Calculated properties

reaction of OH⁻ with the SiGe oxide model cluster GeF₃-OSiH₃ in water that breaks the Ge–O bond, associative pathway, 3 additional explicit waters, etchant concentration 1 mol/L
functional: ωB97M-V/SMD//B3LYP-D4
remark: this method missed its lab check
electronic energy of the fourth transition state relative to the separated reactants (Ge-O breaks): -176.6 kJ/mol
electronic energy of the product complex relative to the separated reactants: -191.4 kJ/mol

adsorbed SiCl₂ on the Si-terminated (011) facet of PtSi (axes chosen so that b < a < c)
functional: optB88-vdW//rev-vdW-DF2
remark: the same calculation in rev-vdW-DF2 missed its lab check on binding energies
harmonic free energy of adsorption at 10 Pa (200 °C): -0.78 eV
harmonic free energy of adsorption at 10 Pa (300 °C): -0.53 eV
harmonic free energy of adsorption at 10 Pa (400 °C): -0.27 eV

H transfer from adsorbed CH₂NH to the Mo/Si-terminated tetragonal MoSi₂(110) surface to give CHNH* and H*
functional: RPBE//rev-vdW-DF2
activation barrier from the adsorbed reactant: 0.67 eV
energy of the transition state relative to the gas-phase reactant: -0.57 eV

the reaction CHNH* → HCN* + H* on Ru(10-11)
functional: rev-vdW-DF2
remark: this method missed its lab check
activation barrier from the adsorbed reactant: 1.15 eV